Computed values

We ran HSE06+D3(BJ) on NbTe2Se (space group No. 6) (remark: doubtful: it includes the strain energy of another functional's geometry) and found that its E_mix (ref. NbTe3 and NbSe3, both P21/m) is 37.98 meV atom⁻¹. When a Sc5Co4Cu(101) slab (space group No. 123) (12.0 Å film) is calculated with r2SCAN+rVV10, the surface energy γ is 2.46 J/m². We ran r2SCAN on Si substituting for Ga (SiGa) in Sr3TaGa2O9 (space group No. 164) (1 in 4) and found that its lattice parameter along the a axis is 5.489 Å, its lattice parameter c is 6.779 Å, its average distance from the dopant site to its 6 nearest neighbors is 1.820 Å and its relative change in volume per atom is -3.242 %. We ran HSE06 on Zn substituting for In (ZnIn) in InPS2Se2 (space group No. 1) (1 in 6) (remark: doubtful: it includes the strain energy of another functional's geometry) and found that its energy of substitution is 1.35 eV. When a 2D sheet of KSnFBr2 (space group No. 11) (1 layer) is calculated with r2SCAN+D3(BJ), the average electron effective mass is 0.49 mₑ. We ran r2SCAN on Zn substituting for As (ZnAs) in Mn4AlC2As (space group No. 187) (1 in 4) (remark: doubtful) and found that its total spin magnetic moment of the cell is 39.03 μB. We ran LAK on the neutral H interstitial (H(i)) in ScTi2Al4 (space group No. 139) (28-atom cell, from the pure elements) (remark: doubtful: it includes the strain energy of another functional's geometry) and found that its E_form is -0.39 eV. When Ti8RuIr15Al8 (space group I-4m2) is calculated with r2SCAN+SOC, the mean density of states in a window of roughly ±0.4 eV centred on EF is 0.262 states/eV per atom. When Fe substituting for Co (FeCo) in Heusler HfCo2Sn (1 in 16) is calculated with PBEsol, the mean density of states in a window of roughly ±0.4 eV centred on EF is 0.527 states/eV per atom, the spin polarization near EF is -5.18 %, the total spin magnetic moment of the cell is 14.96 μB and the largest atomic spin magnetic moment is 1.185 μB. When the neutral H interstitial (H(i)) in In5AsSb4 (space group No. 8) (30-atom cell, from the pure elements) is calculated with PBEsol (remark: doubtful), the E_form is 0.84 eV. When neutral antisite S on the Mn sublattice (SMn) (6-fold site) in Y3Mn3S8 (space group No. 166) (28-atom cell) is calculated with PBEsol (remark: not the ground state), the mean radial displacement of the defect's first coordination shell (positive outward) is 0.000 Å and the maximum host-atom displacement is 0.054 Å. We ran HSE06+D3(BJ) on antimony oxysulfide (space group No. 129) and found that its 50th-percentile optical transition energy is 2.053 eV. We ran PET-OMat-S+D3(BJ) (machine-learned potential) on a CdHg4STe4(100) slab (space group No. 44) (9.0 Å film) and found that its surface energy γ is 0.28 J/m². We ran r2SCAN on Cs2MgMnF6 (space group P4/mmm) and found that its bulk modulus B is 72 GPa. When a MgYPd2(110) slab (space group No. 123) (7.1 Å film) is calculated with r2SCAN, the theoretical bandgap energy is 0.00 eV. When a CaPdAlSi2(100) slab (space group No. 119) (6.1 Å film) is calculated with HSE06 (remark: doubtful: it includes the strain energy of another functional's geometry), the surface energy γ is 1.22 J/m². We ran PBEsol on NaScP2S6 (space group Fdd2) and found that its Hill-averaged shear modulus GH is 7.53 GPa, its Young's modulus E in the Hill approximation is 19.37 GPa and its ν (Hill average) is 0.286. When a RbGeSbBr6(11-20) slab (space group No. 149) (7.2 Å film) is calculated with sX-LDA, the theoretical lowest direct bandgap is 3.078 eV. We ran r2SCAN+D3(BJ) on Al substituting for Pt (AlPt) in PtTe (space group No. 166) (1 in 14) and found that its mean density of states in a window of roughly ±0.4 eV centred on EF is 0.459 states/eV per atom. When a neutral vacant Rh site (VRh) (5-fold site) in BaRh6Ge4 (space group No. 187) (33-atom cell) is calculated with r2SCAN, the mean radial displacement of the defect's first coordination shell (positive outward) is -0.003 Å and the maximum host-atom displacement is 0.102 Å. We ran N12 on a PdNi5(11-20) slab (space group No. 187) (5.1 Å film) and found that its magnetic moment is 0.58 Bohr magnetons per atom. When Cr substituting for Mn (CrMn) in Tl2MnSnCl6 (space group No. 148) (1 in 4) is calculated with r2SCAN (remark: not the ground state), the total spin magnetic moment of the cell is 19 μB and the largest atomic spin magnetic moment is 4.535 μB. We ran PET-MAD-S 1.6 (machine-learned potential) on a Sc6As5Se(010) slab (space group No. 12) (11.5 Å film) and found that its surface energy γ is 1.57 J/m². When Fe substituting for Rh (FeRh) (site 1 of 3) in Sc2Ir3Rh3B4 (space group No. 10) (1 in 6) is calculated with BEEF-vdW, the mean density of states in a window of roughly ±0.4 eV centred on EF is 0.386 states/eV per atom, the spin polarization near EF is 9.65 %, the total spin magnetic moment of the cell is 1.032 μB and the largest atomic spin magnetic moment is 0.175 μB. When Ag substituting for Cu (AgCu) in Ni3CuO (space group No. 221) (1 in 8) is calculated with OFR2, the mean density of states in a window of roughly ±0.4 eV centred on EF is 1.117 states/eV per atom. When the (100) surface of LaRu2GeP (space group I4mm) (6.2 Å film) is calculated with LDA, the electron work function is 4.27 eV. When a neutral vacant Ba site (VBa) in BaCaZnSe3 (space group No. 63) (36-atom cell, from the pure elements) is calculated with SevenNet-l3i5+D3(BJ) (machine-learned potential), the E_form is 5.78 eV. We ran B1WC on KRuTeO6 (space group No. 149) (remark: not the ground state) and found that its theoretical largest Eg near the Fermi energy is 1.464 eV, its theoretical HOMO-LUMO energy gap ΔEHL is 1.464 eV and its largest atomic spin magnetic moment is 2.009 μB. We ran r2SCAN on CrMoF6 (space group No. 148) and found that its lattice parameter along the a axis is 5.032 Å and its lattice parameter c is 13.82 Å. We ran PBEsol+DMFT on the (001) surface of CoCu2 (space group P2/m) (12.3 Å film) and found that its max. long-lived d moment (PM state) is 1.433 μB, its largest instantaneous d-electron local moment is 1.751 μB and its effective mass enhancement is 3.769. We ran r2SCAN on a Zr4NiBi2(101) slab (space group No. 140) (9.2 Å film) and found that its electron work function is 3.46 eV. We ran PBEsol on a Mn2ZnO6(10-11) slab (space group No. 162) (11.9 Å film) and found that its magnetic moment is 0.44 Bohr magnetons per atom.